{"formula": "ScTeSe4", "sg": "C2/m", "case": "sheet, 3 layers", "xc": "r²SCAN+rVV10", "remark": "doubtful: the cells may differ in a second way, such as a distortion that only some of them made, so their differences needn't come from the stated change", "work function φ [eV]": 5.99}
{"formula": "Ta3NbP4", "sg": "Imm2", "case": "(100) surface, 4.9 Å film", "xc": "HSEsol", "work function φ [eV]": 4.47}
{"formula": "(101)-oriented BaLa2O2 surface", "sg": "I4/mmm", "case": "12.2 Å thick layer", "xc": "vdW-DF3-opt1", "work function φ [eV]": 2.48}
{"formula": "(100)-oriented Hf5N4 surface", "sg": "I4/m", "case": "3.5 Å thick layer", "xc": "GGA-PBEsol", "work function φ [eV]": 2.83}
{"formula": "VSn2Se6", "sg": "C2/m", "case": "nanosheet, layer count 1", "xc": "BEEF-vdW", "work function φ [eV]": 5.91}
{"formula": "(100)-oriented V3PtN surface", "sg": "C2/m", "case": "13.2 Å thick layer", "xc": "HSE", "work function φ [eV]": 4.91}
{"formula": "PtSi2", "sg": "Pnnm", "case": "(110) surface, 12.3 Å film", "xc": "DFT-LDA", "work function φ [eV]": 4.73}
{"formula": "NbSn2PtS8", "sg": "P2/m", "case": "sheet, 2 layers", "xc": "rVV10", "remark": "doubtful", "work function φ [eV]": 5.76}
{"formula": "Hf2VS2Se4", "sg": "Cm", "case": "nanosheet, 2-layer stack", "xc": "vdW-DF2", "work function φ [eV]": 5.94}
{"formula": "CoPt4", "case": "(10-11) film, about 7 Å thick ({733} on the underlying cubic axes), with Ir for the outermost Pt", "xc": "mBEEF", "work function φ [eV]": 5.65}
{"formula": "(110)-oriented Au2Ag7Ga2 surface", "sg": "C2/m", "case": "13.9 Å thick layer", "xc": "HISS", "work function φ [eV]": 4.28}
{"formula": "NiF3 (nickel(III) fluoride)", "sg": "R-3", "case": "(11-20) surface plane, 9.6 Å thick layer", "xc": "GGA-PBEsol", "work function φ [eV]": 8.30}
{"formula": "LaTiNi2Ge2", "sg": "P-3m1", "case": "(11-20) surface, 6.1 Å film", "xc": "GGA-PBEsol", "work function φ [eV]": 3.86}
{"formula": "ScRhPtIn", "sg": "I-4m2", "case": "(100) surface, 10.7 Å film", "xc": "GGA-PBEsol", "work function φ [eV]": 4.04}
{"formula": "Ni2AgIn2", "case": "thin (0001)-oriented layer, ~10 Å thick, indexed on the ordered crystal's axes", "xc": "WC", "work function φ [eV]": 4.29}
{"formula": "(100)-oriented YIrSi3 surface", "sg": "I4mm", "case": "8.3 Å thick layer", "xc": "HSE12s", "work function φ [eV]": 4.31}
{"formula": "(11-20)-oriented Sc2SiS surface", "sg": "R-3m", "case": "5.5 Å thick layer", "xc": "r²SCAN+rVV10", "work function φ [eV]": 4.08}
{"formula": "(100)-oriented CeFe2P2 surface", "sg": "I4/mmm", "case": "5.7 Å thick layer", "xc": "GGA-PBEsol", "work function φ [eV]": 4.07}
{"formula": "ZrVTe4", "case": "neutral missing Zr atom (Va_Zr) in a sheet, 36-atom supercell", "xc": "r²SCAN+rVV10", "work function φ [eV]": 5.34}
{"formula": "MgYAu2", "sg": "P4/mmm", "case": "(110) surface, 9.6 Å film", "xc": "GGA-PBEsol", "work function φ [eV]": 3.53}
{"formula": "(100)-oriented FeCo5Ni2 surface", "sg": "I4/mmm", "case": "3.5 Å thick layer", "xc": "WC", "work function φ [eV]": 4.32}
{"formula": "(110)-oriented YAgCuIn surface", "sg": "F-43m", "case": "9.5 Å thick layer", "xc": "HSE", "work function φ [eV]": 3.73}
{"formula": "(11-20)-oriented IrCu3 surface", "sg": "R-3m", "case": "5.2 Å thick layer", "xc": "DFT-LDA", "work function φ [eV]": 4.89}
{"formula": "W5Mo3", "sg": "R32", "case": "(10-10) surface, 4.1 Å film", "xc": "HSE", "work function φ [eV]": 4.36}
{"formula": "WMo2Cr", "sg": "P4/mmm", "case": "(110) surface, 6.5 Å film", "xc": "r²SCAN", "work function φ [eV]": 4.76}
{"formula": "Mo2AlC", "sg": "R3m", "case": "(11-20) surface, 9.0 Å film", "xc": "r²SCAN", "work function φ [eV]": 3.98}
{"formula": "SrIrCoB2", "sg": "I-4m2", "case": "(100) surface, 5.6 Å film", "xc": "r²SCAN+rVV10", "work function φ [eV]": 4.04}
{"formula": "Pd8AuIn2", "sg": "C2/m", "case": "(001) surface, 6.0 Å film", "xc": "GGA-PBEsol", "work function φ [eV]": 4.49}
{"formula": "(100)-oriented SrRuSi2 surface", "sg": "P21/m", "case": "9.0 Å thick layer", "xc": "r²SCAN+rVV10", "work function φ [eV]": 2.40}
{"formula": "(100)-oriented Hf2Al surface", "sg": "I4/mcm", "case": "6.8 Å thick layer", "xc": "GGA-PBEsol", "work function φ [eV]": 3.58}
{"formula": "(100)-oriented TiV6Mn2 surface", "sg": "C2/m", "case": "17.6 Å thick layer", "xc": "GGA-PBEsol", "work function φ [eV]": 4.21}
{"formula": "(100)-oriented BaRuP surface", "sg": "P4/nmm", "case": "8.1 Å thick layer", "xc": "r²SCAN", "work function φ [eV]": 2.95}